With r²SCAN+D3(BJ), we obtain for carbon dioxide [Pbcn] (remark: doubtful) a harmonic average of the effective mass of holes over crystal directions of 3.276 mₑ.